Calculated properties

BiSb3Te4Se2, neutral Sb-on-Se antisite (site 2 of 2) in a sheet, 20-atom cell, from the pure elements
functional: PET-OMat-S+D3(BJ) (machine-learned potential)
energy of formation: 1.0 eV

Na2O (Fm-3m), neutral Na vacancy, 48-atom cell, O-rich
functional: MACE-MPA-0+D3(BJ) (machine-learned potential)
energy of formation: -0.7 eV

MgZnO2 (P4/mmm), neutral O vacancy (V_O) (next to 2 Mg and 4 Zn), 32-atom simulation cell, with respect to the elemental phases
functional: MACE-MPA-0 (machine-learned potential)
energy of formation: 5.3 eV

gray selenium (Se), neutral lattice vacancy (V_Se), 27-atom simulation cell, with respect to the elemental phases
functional: PBE+D3(BJ)
remark: doubtful
energy of formation: 1.3 eV

InAlN2 (P3m1), neutral Li at an interstitial site (Li_i), biaxial ε∥ = +1.5%, (0001) plane in the ordered lattice's basis, cell size 36 atoms, μi at pure-element values
functional: PW91
remark: doubtful: it includes the strain energy of another functional's geometry
energy of formation: 1.0 eV

zinc-blende aluminum phosphide (F-43m), neutral Al interstitial (Al_i), 32-atom supercell, P-rich conditions
functional: PET-OMat-S (machine-learned potential)
energy of formation: 4.6 eV

Mo3RuNi2Si3 (P3m1), neutral Si vacancy (V_Si) (next to 1 Ni and 3 Ru), 36-atom simulation cell, with respect to the elemental phases
functional: DFT (PBE)
energy of formation: 1.8 eV

In3GaSbP3 (R3m), neutral Ga vacancy (V_Ga), 32-atom simulation cell, with respect to the elemental phases
functional: DFT (LDA)
energy of formation: 2.3 eV

CsCl-type SiRu, neutral C at an interstitial site (C_i), 32-atom supercell, Ru-rich conditions
functional: DFT (PBEsol)
energy of formation: 3.8 eV

Mg2InGa3O8 (R-3m), neutral O vacancy (V_O) (next to 2 Ga, 1 In and 1 Mg), 28-atom simulation cell, with respect to the elemental phases
functional: DFT (PBEsol)
energy of formation: 4.8 eV

In2GaNAs2 (P3m1), neutral N on the As site (N_As) (next to 4 In), 24-atom simulation cell, with respect to the elemental phases
functional: DFT (PBE)
energy of formation: 0.9 eV

Ti2N2O (Cmc2_1), neutral O vacancy (V_O), 30-atom simulation cell, with respect to the elemental phases
functional: SevenNet-l3i5 (machine-learned potential)
energy of formation: 5.7 eV

wurtzite gallium nitride, neutral N interstitial (N_i), 36-atom supercell, Ga-rich conditions
functional: DFT (PBE)
energy of formation: 5.6 eV

GeSi5N8 (Pm), neutral N vacancy (V_N) (site 7 of 8), 28-atom simulation cell, with respect to the elemental phases
functional: DFT (LDA)
remark: doubtful: it includes the strain energy of another functional's geometry
energy of formation: 4.2 eV

YScTa2O8 (P2), neutral Y on the Ta site (Y_Ta) (site 2 of 2), 24-atom simulation cell, with respect to the elemental phases
functional: PET-OMat-S (machine-learned potential)
energy of formation: 4.2 eV

Cu2InGaO4 (P-6m2), neutral O interstitial (O_i), 48-atom simulation cell, with respect to the elemental phases
functional: MACE-MPA-0 (machine-learned potential)
energy of formation: -0.1 eV

IrPt2Ni5Si8 (Pm), neutral Pt-on-Ni antisite (site 2 of 5), 32-atom cell, from the pure elements
functional: DFT (r2SCAN)
energy of formation: -0.4 eV

carbon (C2/m), neutral H at an interstitial site (H_i), 36-atom simulation cell, with respect to the elemental phases
functional: r2SCAN+rVV10
remark: doubtful: it includes the strain energy of another functional's geometry
energy of formation: 2.8 eV

Rb3Bi (P6_3/mmc), neutral Bi vacancy (V_Bi), 24-atom supercell, Rb-rich conditions
functional: DFT (PBE)
energy of formation: 0.6 eV

cubic rubidium cadmium fluoride (Pm-3m), neutral F vacancy (V_F), 40-atom simulation cell, with respect to the elemental phases
functional: DFT (PBE)
energy of formation: 4.8 eV

Ga4Se3S (P3m1), neutral Se on the S site (Se_S), 32-atom simulation cell, with respect to the elemental phases
functional: DFT (LDA)
remark: doubtful: it includes the strain energy of another functional's geometry
energy of formation: 0.3 eV

K3AuGe4 (Pmmn), neutral Ge vacancy (V_Ge) (site 2 of 2), 32-atom simulation cell, with respect to the elemental phases
functional: DFT (r2SCAN)
remark: doubtful
energy of formation: 1.5 eV

Ga3AlN2As2 (Cmm2), neutral Ga vacancy (V_Ga) (site 2 of 2), 32-atom simulation cell, with respect to the elemental phases
functional: DFT (PBEsol)
energy of formation: 1.2 eV

covellite copper(II) sulfide (P6_3/mmc), neutral S vacancy (V_S) (4-fold site), 36-atom supercell, S-rich conditions
functional: DFT (r2SCAN)
energy of formation: 2.1 eV